{"formula": "m-hafnium dioxide", "case": "F_O-Ba_Hf associate, oxygen site having 3 hafnium neighbours, mean distance 2.08 Å, excess of spin-up over spin-down worth 1 μB at charge 0 and 0 μB at charge -1", "xc": "HISS", "remark": "one charge is never the lowest (negative U); the host also self-traps holes; from an extrapolated curve; such barriers missed their lab check, and real ones can be far lower", "classical hole capture barrier at charge -1 from the configuration coordinate diagram [eV]": 0.05}
{"formula": "rutile TiO2", "sg": "P42/mnm", "case": "Ni on Ti's site, net spin 1 μB at charge -1 and 2 μB at charge -2", "xc": "DD-r2SCAN", "remark": "depends on the cell's size; such barriers missed their lab check, and real ones can be far lower", "E_b,n (classical, CC diagram, q = -1 before capture) [eV]": 0.48, "ΔE_b for e⁻ capture (Marcus), initial charge state -1 [eV]": 0.56}